First-principles data

1. NiPtAgCuTi$_{4}$ (Pmm2): EAM (force field) (remark: doubtful: it relaxed to a cell whose proportions differ from the given one's by over 8%) lowest optical phonon frequency at Γ (imaginary shown as negative) 87.81 cm⁻¹
2. CsScH2P2O8 (P21/c), +1.5% uniaxial strain along [100]: DFT-PBEsol (remark: doubtful) hole effective mass m$_{h}$* harmonically averaged over directions 2.905 m_e
3. MoCo$_{7}$ (P-6m2): DFT-PBEsol C$_{13}$ 149.7 GPa, C$_{33}$ 498.9 GPa, C$_{44}$ 115.2 GPa, largest on-site spin moment 1.595 Bohr magnetons, ν$_{VRH}$ 0.288, polycrystalline longitudinal sound velocity 6.627 km/s
4. SnCl$_{3}$Br (Pmn2$_{1}$): rev-vdW-DF2 average electron effective mass 0.77 m_e
5. MgYPd4SnPb (C2/m), at 5 GPa: DFT (LDA) D(E) averaged from about 0.4 eV below to about 0.4 eV above E$_{F}$ 0.413 states/eV per atom
6. ordered Ga$_{0.5}$Al$_{0.5}$Te$_{0.125}$Se$_{0.875}$ (P3m1), +1.5% biaxial strain in the (0001) plane: rev-vdW-DF2 hole effective mass m$_{h}$* harmonically averaged over directions 0.253 m_e, E$_{strained}$ − E$_{unstrained}$ 3.533 meV atom⁻¹, direction-averaged in-plane stress σ$_{ip}$ (positive for tension) 1.492 GPa
7. C2H4Sb4 (Cc), at 1.5 GPa: evGW0@r²SCAN computed lowest direct bandgap 1.194 eV
8. Ag8Ni (I4/mmm), +1.5% biaxial strain in the (001) plane: DFT-r2SCAN volume per atom 16.6 A^3/atom